Simulation summary

Within SevenNet-0 (machine-learned potential), an isolated sheet of SnGeBi₂Sb₂Te₈ is found to have a mixing enthalpy ΔH_mix with respect to SnBiSbTe₄ and GeBiSbTe₄ in the same 2D structure of 0.288 meV per atom.